{"formula": "CuMoF4", "sg": "I4_1md", "xc": "r²SCAN+U", "volume [Å³/atom]": 13.7}
{"formula": "KNbI6", "sg": "R-3", "xc": "r²SCAN+rVV10", "volume [Å³/atom]": 41.8}
{"formula": "Ni4AlSi", "sg": "P-6m2", "xc": "r2SCAN meta-GGA", "volume [Å³/atom]": 10.9}
{"formula": "Ba5Zn2Th2O11", "sg": "I4/mmm", "xc": "r2SCAN meta-GGA", "volume [Å³/atom]": 16.9}